[DFT-LDA] Zn4S3Se (Pm): mean electron effective mass = 0.15 electron masses